- RbPbSnBr5 (C2/c, monoclinic): r²SCAN+rVV10 Sn–Br nearest-neighbor distance 2.75 Å, Pb–Br nearest-neighbor distance 2.99 Å, Rb–Br nearest-neighbor distance 3.41 Å
- shirokshinite (K0.5Na0.5MgSi2O5F): r2SCAN fluorine 2p occupation number per atom 5.8, centroid of the occupied F 2p PDOS (E_VBM = 0) -1.89 eV
- Bi3O4Br (Pnna, orthorhombic): r2SCAN bismuth 6s occupation number per atom 1.7, centroid of the occupied Bi 6s PDOS (E_VBM = 0) -8.11 eV, bismuth 6p occupation number per atom 1.4, centroid of the occupied Bi 6p PDOS (E_VBM = 0) -3.29 eV, oxygen 2p occupation number per atom 5.0, centroid of the occupied O 2p PDOS (E_VBM = 0) -2.37 eV
- La2RuN3 (Immm, orthorhombic): r2SCAN Ru quadrupolar coupling constant C_Q (absolute value) 176 MHz, position of the highest-frequency peak in the ruthenium NQR spectrum 50.1 MHz
- Mg2ZnNiO4 (P2/m, monoclinic): r²SCAN+U elastic stiffness constant C44 104 GPa, elastic stiffness constant C55 99.6 GPa, elastic stiffness constant C66 109 GPa, elastic stiffness constant C15 14.5 GPa, elastic stiffness constant C25 -13.6 GPa, elastic stiffness constant C35 -3.0 GPa
- TiIr6Al5 (Immm): r2SCAN ρ × λ (worst axis) 106 ×10⁻¹⁶ Ω m²
- Mg3H5F (P2/m, monoclinic): r2SCAN effective hole mass 5° away from the [10−1] direction 1.3 m_0, hole effective mass at 23° from the normal to the bc plane 2.3 m_0, hole effective mass along b 5.9 m_0
- AuSnTe (Pmn21): r²SCAN+rVV10 electronic density of states N(E_F) with SO coupling 0.44 per eV per atom
- YNi5Ge3 (Pnma, orthorhombic): r2SCAN plasma energy 2.68 eV, v_F,rms 2.95 ×10⁵ m/s, ρ·λ 21.5 ×10⁻¹⁶ Ω m², ω_p,min 1.90 eV, largest principal plasma frequency 3.62 eV, ρ × λ (best axis) 12.3 ×10⁻¹⁶ Ω m²
- Nb6VFe (I4/mmm): r2SCAN net spin moment 0.00 Bohr magnetons per atom
- Rb2AgNp3S8 (P1, triclinic): r²SCAN+rVV10 computed E_g^dir 0.49 eV
- Ti2FeNi (P4/mmm): r2SCAN Im ε_inter at ħω = 3 eV 22, Im ε_inter at ħω = 5 eV 12